Calculated properties

When Ag5InSnSb (space group Pmm2) (+3% biaxial strain in the (001) plane, other dimensions held) is calculated with PBEsol (remark: doubtful), the longest distance from Sn to its first shell of neighbours is 3.220 Å.
When ordered Sn$_{0.3}$Ge$_{0.4}$Si$_{0.3}$ (space group #8) (ε$_{biax}$ = -1% in the (001) plane) is calculated with r2SCAN, the longest distance from Sn to its first shell of neighbours is 2.776 Å and the strain normal to the (001) plane is 0.616 %.
When C$_{4}$GeSi$_{6}$Sn (space group #1) (ε$_{biax}$ = +1% in the (001) plane) is calculated with r2SCAN, the longest distance from Sn to its first shell of neighbours is 2.528 Å and the strain normal to the (001) plane is -0.625 %.
We ran PBEsol on GePb$_{5}$Sn$_{2}$ (space group #25) (ε$_{biax}$ = +1% in the (001) plane) and found that its longest distance from Sn to its first shell of neighbours is 2.930 Å and its strain normal to the (001) plane is -1.274 %.
When ordered Si$_{0.5}$Sn$_{0.5}$ (space group #51) (ε$_{biax}$ = +1.5% in the (001) plane) is calculated with PBE, the longest distance from Sn to its first shell of neighbours is 2.806 Å and the strain normal to the (001) plane is -1.249 %.
We ran PBE on Cu4SnSiO8 (space group P2/m) (-1.5% biaxial strain in the (001) plane) and found that its longest distance from Sn to its first shell of neighbours is 2.219 Å and its strain normal to the (001) plane is 1.188 %.
When ordered Sn$_{0.3}$Ge$_{0.3}$Si$_{0.4}$ (space group #44) (+0.75% uniaxial deformation along [010]) is calculated with PBE, the longest distance from Sn to its first shell of neighbours is 2.802 Å and the mean transverse strain is -0.199 %.
When C$_{5}$SiSn$_{6}$ (space group #8) (under 2 GPa) is calculated with r2SCAN, the longest distance from Sn to its first shell of neighbours is 3.795 Å and the change in volume is -8.325 %.
When Li$_{2}$O$_{5}$Sn$_{2}$ (space group #37) (+1% uniaxial deformation along [010]) is calculated with PBEsol, the longest distance from Sn to its first shell of neighbours is 2.006 Å and the mean transverse strain is -0.466 %.
When MoS$_{6}$Sn$_{2}$ (space group #12) (ε$_{biax}$ = -2.4% in the (001) plane) is calculated with rev-vdW-DF2, the longest distance from Sn to its first shell of neighbours is 2.646 Å and the strain normal to the (001) plane is 1.224 %.
When HfO$_{8}$SnZr$_{2}$ (space group #38) (ε$_{biax}$ = +1% in the (010) plane) is calculated with PBE, the longest distance from Sn to its first shell of neighbours is 2.088 Å and the strain normal to the (010) plane is -0.909 %.
We ran PBE on η-AuSn4 (space group Ccce) (+0.8% biaxial strain in the (010) plane) and found that its longest distance from Sn to its first shell of neighbours is 3.089 Å and its strain normal to the (010) plane is -1.155 %.
We ran PBEsol on SnGe (space group I212121) and found that its longest distance from Sn to its first shell of neighbours is 2.786 Å.
We ran PBEsol on HfSe$_{8}$Sn$_{2}$Zr (space group #5) (ε$_{biax}$ = -1% in the (010) plane) and found that its longest distance from Sn to its first shell of neighbours is 2.555 Å and its strain normal to the (010) plane is 1.048 %.
When Ge$_{8}$Si$_{3}$Sn$_{3}$ (space group #8) (+2.25% uniaxial deformation along [001]) is calculated with PBE, the longest distance from Sn to its first shell of neighbours is 2.820 Å and the mean transverse strain is -0.584 %.
We ran PBEsol on Sn3Ge (space group C2/m) (-1.5% uniaxial strain along [100]) and found that its longest distance from Sn to its first shell of neighbours is 3.121 Å and its mean transverse strain is 0.505 %.